Computed values

[DFT (PBEsol)] TlCu7O4 (C2/m): B_0 = 87 GPa
[r2SCAN meta-GGA] MgZnSi2O6 (R3, #146): B_0 = 211 GPa
[SevenNet-0+D3(BJ) (machine-learned potential)] LuIn3O6 (R3, #146): B_0 = 156 GPa
[SevenNet-0 (machine-learned potential)] ZrNbSi4 (P2/c, #13): B_0 = 138 GPa
[DFT (PBE)] Cd3SSe2 (I-4m2, #119): B_0 = 48 GPa
[MACE-MPA-0 (machine-learned potential)] Ba2SrNb3O9 (P-3m1, #164): B_0 = 160 GPa
[DFT (PBE)] tungstic oxide (Pm-3m, #221): B_0 = 232 GPa [measured: WO3 (P21/c): bulk modulus = 27 GPa]
[GFN1-xTB (tight binding)] ZnIn6SiN8 (P3m1): B_0 = 76 GPa
[PET-OMat-S (machine-learned potential)] L21 MnNi2Sn: B_0 = 141 GPa
[PET-MAD-S 1.6 (machine-learned potential)] Hg4SSe2Te (P3m1, #156): B_0 = 45 GPa
[PET-OMAD-S (machine-learned potential)] PbZn2SSe2 (P-3m1, #164): B_0 = 70 GPa
[rev-vdW-DF2] 1T-hafnium disulphide (P-3m1, #164): B_0 = 41 GPa [measured: bulk modulus = 31.9 GPa]